compound & symmetry & system & functional & remark & direct multiphonon capture cross-section at 300 K (electron capture at charge +2) [cm²] \\
\hline
HfO$_{2}$ (hafnia) & Pca2$_{1}$, orthorhombic & vacant oxygen site ($\mathrm{Va_{O}}$), on the O site with 4 Hf neighbours at a mean 2.18 Å, net spin 0 μB at charge +2 and 1 μB at charge +1, in a metastable form at charge +1 & r2SCAN + one-dimensional multiphonon theory with HSE06 coupling & from an extrapolated curve; other routes probably dominate; near or past the s-wave limit, so it only shows fast capture; such values missed their lab check badly, and real capture can be far faster & 2.7e-14 \\